MgAg3Zn4 [#71], (001) surface, top layer a half layer of Zn, then AgZn / DFT-r2SCAN / surface formation energy: 1.05 J/m²
ReO3-type uranium trioxide, oxygen vacancy defect (Vac_O) / r²SCAN with HSE06 band edges (remark: further charges may be stable; The perfect crystal gains by a distortion that a defect or a carrier set off in another calculation, so it is probably unstable at 0 K, and these numbers are for the undistorted form) / number of unpaired electrons in the +2 charge state: 0.00 / number of unpaired electrons in the +1 charge state: 1 / number of unpaired electrons in the 0 charge state: 2
zinc selenite [#61], (100) surface, top layer O, then Se / DFT-r2SCAN / surface formation energy: 0.34 J/m²
SiC, Ge migration by the interstitial mechanism, 3C, charge +4 / RPA+ on HSE06's orbitals (remark: this method missed its lab check) / migration energy Em for 3D transport: 4.05 eV
Ba0.75Ca0.25Al4 [#139], random-alloy phase / DFT-r2SCAN / formation energy: -0.26 eV atom⁻¹
YScO2S [#99], (100) surface, top layer a half layer of YO, then ScOS, from the bulk band edges / DFT-r2SCAN / E_vac − E_CBM: 0.92 eV
tetragonal palladium(II) fluoride, paired F-on-Pd and Pd-on-F antisites, charge: 0 / DFT-r2SCAN / energy cost of swapping two nearby atoms: 4.41 eV
ordered Mg0.5Zn0.5Se [#8], magnesium-site aluminum (Al_Mg), on the 2a site, fractional coordinates 0.25, 0, 0.74 / DFT-HSE06 / donor level (+1/0) above Ev: 2.96 eV / donor level (+1/0) below Ec: 0.04 eV
beta-gallium oxide [#12], sulfur–titanium defect pair (S_O–Ti_Ga) / DFT-r2SCAN / transition level (+3/+1) above Ev: 0.38 eV / donor level (+1/0) above Ev: 2.84 eV
LuCoC2 [Amm2], (011) surface, ending in half a plane of Lu over C / DFT-r2SCAN / E_vac − EF: 2.73 eV
K2MnF4 [I4/mmm], (001) surface, ending in F over K, from the bulk band edges / DFT-HSE06 / E_vac − E_CBM: 0.09 eV
Ca2BiO2(AsO4) [#36], arsenic vacancy defect (Vac_As), under the most favorable growth conditions for the defect / r²SCAN with HSE06 band edges (remark: further charges may be stable) / defect formation energy at the valence band maximum (q = +2): 2.54 eV / defect formation energy at the valence band maximum (q = +1): 3.30 eV / defect formation energy at the valence band maximum (q = 0): 4.70 eV / defect formation energy at the valence band maximum (q = -1): 6.67 eV / defect formation energy at the valence band maximum (q = -2): 8.48 eV / defect formation energy at the valence band maximum (q = -3): 10.64 eV